Calculated properties

formula; space group; case; functional; remark; solution energy of Ir relative to bulk Ir and bulk Ti [eV]
TiC; Fm3̄m; Ir atom occupying a Ti lattice site; r2SCAN meta-GGA; not checked against measurements; 3.79